Simulation summary

Compound  Symmetry  Case  Functional  Remark  Result
Co₈Ge₃Si₅  R3, rhombohedral  neutral Co-on-Ge antisite defect, supercell size: 64 atoms  r2SCAN meta-GGA  doubtful: the moment doesn't fit the electron count, so bands are partly filled on this k-mesh  net spin moment of the cell 5.5 μB; largest spin moment on one atom 1.951 μB
Lu₄Zr₃O₁₂ (lutetium zirconium oxide)  P1̄, triclinic  neutral Zr-on-Lu antisite defect (site 1 of 2), supercell size: 38 atoms  rMS-RPBEl  -  net spin moment of the cell 0.999 μB; largest spin moment on one atom 0.371 μB
ZnSiO₃  Ibam, orthorhombic  Co at the Si position, substitution level 1/8  DFT (PBEsol)  -  net spin moment of the cell 5 μB; largest spin moment on one atom 2.967 μB
K2WO3S  P-1  P substituting for S, 1 in 4  r2SCAN meta-GGA  -  net spin moment of the cell 1 μB; largest spin moment on one atom 0.431 μB
Sc₃InN₄ (scandium indium nitride)  Pm3̄m, cubic  C at the N position (next to 6 Sc), 3.12% C substitution  DFT (PBEsol)  doubtful  net spin moment of the cell 0.284 μB; largest spin moment on one atom 0.009 μB
TlC4O2F2  P-1  P substituting for O (site 2 of 2), 12.5% P  DFT (PBEsol)  -  net spin moment of the cell 1 μB; largest spin moment on one atom 0.197 μB
MoOCl₄  I4, tetragonal  Nb at the Mo position, substitution level 1/4  r2SCAN+D3(BJ)  -  net spin moment of the cell 1 μB; largest spin moment on one atom 0.163 μB
Ta₂O₅ (tantalum oxide)  Pmmn, orthorhombic  Y at the Ta position, 12.5% Y substitution  PBEsol+SOC  doubtful: the moment doesn't fit the electron count, so bands are partly filled on this k-mesh  net spin moment of the cell 1.291 μB; largest spin moment on one atom 0.515 μB; largest orbital moment on one atom, in size 0.007 μB
Na₂BSO₄F₃  P1̄, triclinic  N at the O position (site 2 of 4), 4.17% N substitution  r2SCAN meta-GGA  doubtful: the cell isn't fully relaxed  net spin moment of the cell 1 μB; largest spin moment on one atom 0.516 μB
Fr₂CdTe₂ (francium cadmium telluride)  Ibam, orthorhombic  Cu at the Cd position, substitution level 1/6  r2SCAN meta-GGA  -  net spin moment of the cell 1 μB; largest spin moment on one atom 0.279 μB
L12 FePd₃  -  Pb at the Fe position, substitution level 1/8  HSE06 hybrid DFT  doubtful  net spin moment of the cell 32.4 μB
PbCl₂ (lead chloride)  Fm3̄m, cubic  neutral Cl self-interstitial, supercell size: 24 atoms  DFT-LDA  doubtful  net spin moment of the cell 0.000 μB; largest spin moment on one atom 0.000 μB
Mn₂Ga₂Se₅ (manganese gallium selenide)  -  Si at the Ga position in a sheet, 12.5% Si substitution  HSEsol  not the ground state  net spin moment of the cell 39.35 μB; largest spin moment on one atom 4.602 μB
orthorhombic SrHfO₃  Pnma, orthorhombic  Ti at the Sr position, substitution level 1/8  MS-B86bl  -  net spin moment of the cell 2 μB; largest spin moment on one atom 1.654 μB
MgH₆Cu₃O₆Cl₂  P3̄m1, trigonal  neutral Cl self-interstitial, supercell size: 36 atoms  DFT (PBEsol)  -  net spin moment of the cell 5 μB; largest spin moment on one atom 0.514 μB
CsKCd₂Sb₂ (cesium potassium cadmium antimonide)  P3̄m1, trigonal  Ag at the Cd position, substitution level 1/8  mBEEF  doubtful  net spin moment of the cell 0.355 μB; largest spin moment on one atom 0.033 μB
HZn₂BO₄  P2₁, monoclinic  neutral B monovacancy, supercell size: 32 atoms  DFT (PBEsol)  -  net spin moment of the cell 1 μB; largest spin moment on one atom 0.527 μB
SrBi2ZrO6  R3  Ge substituting for Bi (site 2 of 2), 1 in 8  DFT-LDA  -  net spin moment of the cell 0.998 μB; largest spin moment on one atom 0.284 μB
Rb₂LiVBr₆ (rubidium lithium vanadium bromide)  P3̄m1, trigonal  neutral Br monovacancy, supercell size: 30 atoms  HISS  -  net spin moment of the cell 7 μB; largest spin moment on one atom 2.676 μB
Mg₂Zn₃Se₂Te₃  Cm, monoclinic  In at the Zn position (site 1 of 3), substitution level 1/9  PBEsol+D3  doubtful: the moment doesn't fit the electron count, so bands are partly filled on this k-mesh  net spin moment of the cell 0.873 μB; largest spin moment on one atom 0.230 μB
Rb₂Mn₃S₄ (rubidium manganese sulfide)  Ibam, orthorhombic  neutral O at an interstitial site, supercell size: 36 atoms  DFT-LDA  not the ground state  net spin moment of the cell 58 μB; largest spin moment on one atom 4.686 μB
MgAl₂O₄ (magnesium aluminum oxide)  Cmcm, orthorhombic  Ru at the Al position, substitution level 1/12  r2SCAN meta-GGA  -  net spin moment of the cell 1 μB; largest spin moment on one atom 0.678 μB
Sn₂TiO₄ (tin titanium oxide)  P4₂/mbc, tetragonal  Cd at the Ti position, substitution level 1/4  r2SCAN meta-GGA  doubtful: the moment doesn't fit the electron count, so bands are partly filled on this k-mesh  net spin moment of the cell 1 μB; largest spin moment on one atom 0.080 μB
InSiS3  P-31m  Sb substituting for Si, 1 in 6  TM  doubtful: the moment doesn't fit the electron count, so bands are partly filled on this k-mesh  net spin moment of the cell 0.775 μB; largest spin moment on one atom 0.108 μB
Hf2Sn2PtSe10  -  As substituting for Se (site 3 of 10) in a sheet, 5% As  HSE06 hybrid DFT  doubtful  net spin moment of the cell 1 μB
MgCd5Te6  P-4m2  Sb substituting for Te (site 1 of 3), 1 in 12  r2SCAN meta-GGA  doubtful  net spin moment of the cell 0.333 μB; largest spin moment on one atom 0.112 μB
Ba3Sc2Bi4  C2/m  neutral Bi vacancy (6-fold site), 27-atom cell  r2SCAN+rVV10  -  net spin moment of the cell 3 μB; largest spin moment on one atom 0.774 μB
BaWO₄ (barium tungsten oxide)  C2/c, monoclinic  Nb at the W position, substitution level 1/4  r2SCAN meta-GGA  -  net spin moment of the cell 1 μB; largest spin moment on one atom 0.218 μB
NiV₂O₆ (nickel vanadium oxide)  C2/c, monoclinic  neutral O self-interstitial, supercell size: 36 atoms  DFT (PBEsol)  -  net spin moment of the cell 8 μB; largest spin moment on one atom 1.497 μB
FeGa3  P42/mnm  Bi substituting for Fe, 1 in 8  TASK  doubtful: the moment doesn't fit the electron count, so bands are partly filled on this k-mesh  net spin moment of the cell 8.15 μB; largest spin moment on one atom 2.156 μB
chalcopyrite CuGaS₂  -  C at the S position, substitution level 1/16  DFT (PBEsol)  doubtful  net spin moment of the cell 0.125 μB; largest spin moment on one atom 0.035 μB
Na₂ZnGe₂S₆  Cc, monoclinic  Hg at the Na position (6-fold site), substitution level 1/8  DFT (PBEsol)  -  net spin moment of the cell 0.986 μB; largest spin moment on one atom 0.269 μB